Simulation summary

[r²SCAN] strontium iridium rhodium oxide Sr₂IrRhO₈ [C2, No. 5]: theoretical VBM–CBM gap = 0.00 eV
[PBEsol] strontium palladium phosphide Sr₂Pd₄P₃ [I4̄m2, No. 119], (100) face, 8.4 Å thin film: work function = 3.83 eV
[HSE06] ordered ZnS₀.₄Te₀.₆(100) [I4̄m2, No. 119], 6.2 Å thin film: average nearest-neighbour interatomic distance = 2.460 Å, minimum atomic pair distance r_min = 2.306 Å
[v2-sregTM] La₂Nb₂O₅S₂ [I4/mmm, No. 139]: mean density of states in a window of roughly ±0.4 eV centred on EF = 0.366 states/eV per atom
[PBEsol] TaCo₄Ga₃ intermetallic [I4/mmm, No. 139], (100) face, 10.2 Å thin film: work function = 4.78 eV
[LDA] Sc5Ru4Au [P4/mmm], (110) surface, 9.1 Å film: work function = 3.81 eV
[HSE06] ZrTiAg intermetallic, (100) thin film, around 9 Å in thickness: mean density of states in a window of roughly ±0.2 eV centred on EF = 0.585 states/eV per atom
[LDA] rutile IrO₂(100), 6.7 Å thin film (remark: doubtful: it includes the strain energy of another functional's geometry): γ_surf = 2.72 J m⁻²